DFT results

## B located at the Σ5 (001) twist grain boundary of fcc Rh, most stable interstitial site, one solute atom per 0.72 nm²
DFT (r2SCAN) results
remark: this method missed its lab check
segregation energy relative to an interstitial site in bulk Rh (negative = favorable segregation): -0.96 eV